Simulation summary

formula  space group  case  theory  result
A15 Mo3Ga  Pm-3n  (100) surface, ending in half a plane of Mo over Mo2Ga  r2SCAN  outer atoms move out from slab middle (Mo) -0.19 Å
(001)-oriented GaV₂O₅ surface  #15  top layer a half-occupied layer of V, then O  r2SCAN+U  outer atoms move out from slab middle (V) -0.37 Å
(10-10)-oriented Zr₅Pb₃O surface  #193  top layer Pb, then Zr  r2SCAN  outer atoms move out from slab middle (Pb) 0.13 Å
Mg3Nb2O8  C2/m  (111) surface, ending in half a plane of O over half a plane of O and Mg  r2SCAN  outer atoms move out from slab middle (O) 0.00 Å
(102)-oriented Ca₂AgFeO₃Se surface  #129  top layer a half-occupied layer of O, then Fe, a half-occupied layer of O and Ca  r2SCAN  outer atoms move out from slab middle (O) -0.09 Å
LaIn3  Pm-3m  (111) surface, ending in LaIn3 over LaIn3  r2SCAN  outer atoms move out from slab middle (In) 0.03 Å; outer atoms move out from slab middle (La) -0.05 Å
(010)-oriented PdN₂Se surface  #63  top layer 2 N, then Se  r2SCAN+rVV10  outer atoms move out from slab middle (N) 0.00 Å
(101)-oriented ZnNi₉O₁₀ surface  #2  top layer 2 O (out of Ni₂O₂), then 2 Ni (out of Ni₂O₂), Ni₂O₂ and ZnNiO₂  r2SCAN+U  outer atoms move out from slab middle (O) -0.26 Å
(010)-oriented TiGeSi surface  #15  top layer Ge, then Ti  r2SCAN  outer atoms move out from slab middle (Ge) -0.09 Å
(10-11)-oriented Ba₃OS₂ surface  #164  top layer a half-occupied layer of Ba, then S, Ba and O  r2SCAN+rVV10  outer atoms move out from slab middle (Ba) 0.27 Å
(0001)-oriented MnNi₄Ga₃ surface  #166  top layer a half-occupied layer of Ga, then Ni  r2SCAN  outer atoms move out from slab middle (Ga) -0.08 Å
C4H6O7Sr  P21  (001) surface, ending in H (out of HO) over half a plane of O, H, Sr, half a plane of O, O (out of HO) and O  r2SCAN+rVV10  outer atoms move out from slab middle (H) 0.03 Å
SrPdWO6  P312  (11-22) surface, ending in half a plane of O over O, half a plane of O and SrPdW  r2SCAN  outer atoms move out from slab middle (O) 0.14 Å
(11-20)-oriented Ag₃NSeO₃ surface  #161  top layer Ag, then O  r2SCAN  outer atoms move out from slab middle (Ag) -0.63 Å
(010)-oriented Zr₂ZnN surface  #63  top layer Zn, then Zr  r2SCAN  outer atoms move out from slab middle (Zn) -0.06 Å
(131)-oriented Mg₂TaN₃ surface  #12  top layer Mg₂TaN₃, then Mg₂TaN₃  r2SCAN  outer atoms move out from slab middle (Mg) 0.02 Å; outer atoms move out from slab middle (Ta) -0.13 Å
C14H12CdN8S2  P-1  (010) surface, ending in H over H and C  r2SCAN+rVV10  outer atoms move out from slab middle (H) 0.21 Å
NbP2S8  P-4n2  (001) surface, ending in S over 2 S, P and S  r2SCAN  outer atoms move out from slab middle (S) 0.10 Å
(101)-oriented beta-Li₂TiO₃ surface  -  top layer Li₂TiO₃, then Li₂TiO₃  r2SCAN  outer atoms move out from slab middle (Ti) -0.12 Å
(101)-oriented HfNi₂Si₂ surface  #139  top layer a half-occupied layer of Hf, then Ni  r2SCAN  outer atoms move out from slab middle (Hf) -0.40 Å
(100)-oriented BaSr₃Ir surface  #4  top layer Sr, then Ba  r2SCAN+rVV10  outer atoms move out from slab middle (Sr) -0.19 Å
(31-1)-oriented BaSrCa₂Se₄ surface  #10  top layer BaSrCa₂Se₄, then BaSrCa₂Se₄  r2SCAN+rVV10  outer atoms move out from slab middle (Se) 0.00 Å; outer atoms move out from slab middle (Ba) 0.13 Å; outer atoms move out from slab middle (Sr) -0.12 Å
(110)-oriented Au₂In surface  #139  top layer Au₂In, then Au₂In  r2SCAN  outer atoms move out from slab middle (Au) 0.00 Å; outer atoms move out from slab middle (In) 0.04 Å
(110)-oriented spinel CdSc₂Se₄ surface  -  top layer a half-occupied layer of Sc, then Se  r2SCAN+rVV10  outer atoms move out from slab middle (Sc) -0.26 Å
(100)-oriented GaTaF₆ surface  #225  top layer F, then GaTaF₄  r2SCAN  outer atoms move out from slab middle (F) -0.36 Å
(11-20)-oriented LiNbO3-type NiTiO₃ surface  -  top layer O, then O and O  r2SCAN+U  outer atoms move out from slab middle (O) -0.71 Å
TiBr2  P-3m1  (10-11) surface, ending in Br over Ti  r2SCAN+U+rVV10  outer atoms move out from slab middle (Br) 0.05 Å
(131)-oriented Ti₆N₅ surface  #12  top layer Ti₆N₅, then Ti₆N₅  r2SCAN  outer atoms move out from slab middle (Ti) -0.10 Å; outer atoms move out from slab middle (N) 0.07 Å
(110)-oriented AgHg₂GaS₄ surface  #121  top layer a half-occupied layer of Hg, then S  r2SCAN  outer atoms move out from slab middle (Hg) -0.89 Å
(0001)-oriented CrSiTe₃ surface  #148  top layer 3 Te, then Si  r2SCAN+rVV10  outer atoms move out from slab middle (Te) 0.02 Å
(100)-oriented GdIr₂ surface  #227  top layer a half-occupied layer of Gd, then 2 Ir  r2SCAN  outer atoms move out from slab middle (Gd) -0.20 Å
(001)-oriented YbPd₂Si₂ surface  #139  top layer a half-occupied layer of Yb, then Si  r2SCAN  outer atoms move out from slab middle (Yb) -0.28 Å